Computed values

formula	system	theory	result
substitutional Ru at a site 4.6 Å below the Nb(110) surface	-	rev-vdW-DF2	height of Ru above the clean surface's top atoms -4.62 Å; displacement of Ru from the lattice site 0.04 Å; distance from Ru to the nearest Nb 2.77 Å; Bader charge of Ru -1.25 e; largest displacement of a host atom 0.09 Å
Ta(110) with one top-layer Ta atom replaced by Ru	-	rev-vdW-DF2	height of Ru above the clean surface's top atoms -0.20 Å; displacement of Ru from the lattice site 0.20 Å; distance from Ru to the nearest Ta 2.60 Å; Bader charge of Ru -1.13 e; largest displacement of a host atom 0.07 Å
Ru in place of one Si atom 3.8 Å below the Co/Si-terminated CoSi2(110) surface	-	rev-vdW-DF2	height of Ru above the clean surface's top atoms -3.79 Å; displacement of Ru from the lattice site 0.01 Å; distance from Ru to the nearest Co 2.29 Å; distance from Ru to the nearest Si 2.67 Å; Bader charge of Ru -0.12 e; largest displacement of a host atom 0.09 Å
Ru substituting for one Si atom in the outermost atomic layer of Si-terminated TaSi2(10-12)	Ru relaxes off the site	rev-vdW-DF2	height of Ru above the clean surface's top atoms 0.09 Å; displacement of Ru from the lattice site 1.10 Å; distance from Ru to the nearest Si 2.31 Å; distance from Ru to the nearest Ta 2.52 Å; Bader charge of Ru -0.92 e; largest displacement of a host atom 0.26 Å
W(100) with one top-layer W atom replaced by Ru	-	rev-vdW-DF2	height of Ru above the clean surface's top atoms -0.13 Å; displacement of Ru from the lattice site 0.26 Å; distance from Ru to the nearest W 2.60 Å; Bader charge of Ru -0.61 e; largest displacement of a host atom 0.16 Å
Ru in place of one Al atom 4.7 Å below the Al-terminated θ-CuAl2(001) surface	-	rev-vdW-DF2	height of Ru above the clean surface's top atoms -4.79 Å; displacement of Ru from the lattice site 0.37 Å; distance from Ru to the nearest Al 2.45 Å; distance from Ru to the nearest Cu 2.72 Å; Bader charge of Ru -1.48 e; largest displacement of a host atom 0.29 Å
substitutional Ru at a site 2.5 Å below the Mo(111) surface	-	rev-vdW-DF2	height of Ru above the clean surface's top atoms -2.48 Å; displacement of Ru from the lattice site 0.03 Å; distance from Ru to the nearest Mo 2.43 Å; Bader charge of Ru -0.65 e; largest displacement of a host atom 0.05 Å
Ru in place of one Si atom 3.2 Å below the Si-terminated Mo3Si(110) surface	-	rev-vdW-DF2	height of Ru above the clean surface's top atoms -3.18 Å; displacement of Ru from the lattice site 0.05 Å; distance from Ru to the nearest Mo 2.66 Å; Bader charge of Ru -0.76 e; largest displacement of a host atom 0.07 Å
Ru in place of one Si atom in the top plane of the Mo/Si-terminated tetragonal MoSi2(110) surface	-	rev-vdW-DF2	height of Ru above the clean surface's top atoms 0.18 Å; displacement of Ru from the lattice site 0.18 Å; distance from Ru to the nearest Mo 2.58 Å; distance from Ru to the nearest Si 2.59 Å; Bader charge of Ru -0.38 e; largest displacement of a host atom 0.08 Å
Ir(111) with one top-layer Ir atom replaced by Ru	-	rev-vdW-DF2	height of Ru above the clean surface's top atoms -0.03 Å; displacement of Ru from the lattice site 0.03 Å; distance from Ru to the nearest Ir 2.65 Å; Bader charge of Ru 0.28 e; largest displacement of a host atom 0.02 Å
substitutional Ru at a site 4.0 Å below the Rh(110) surface	-	rev-vdW-DF2	height of Ru above the clean surface's top atoms -3.96 Å; displacement of Ru from the lattice site 0.01 Å; distance from Ru to the nearest Rh 2.64 Å; Bader charge of Ru 0.24 e; largest displacement of a host atom 0.02 Å